Simulation summary

amorphous SiO2 surface with an F coverage of 4.1 nm⁻², etch step (*O)SiF3 + CF3(g) → *OCF3 + SiF3(g) (CF3• breaking the last Si-O back bond, from the O side; once the site has reacted with 1 HF), one Si at the site coordinated before the step to F at 1.56, 1.56 and 1.57 Å and O at 1.60 Å, 1.45 nm² simulation cell / r²SCAN+rVV10 (remark: one patch of a glass that a learned potential made; one site of one small amorphous model; the surface is metastable, as it has a lower form) / r(O-C) at the TS, bond formed 1.68 Å / silicon-oxygen distance in the transition-state geometry, for the bond that breaks 1.80 Å / lower bound on the imaginary frequency of the transition state 579 cm⁻¹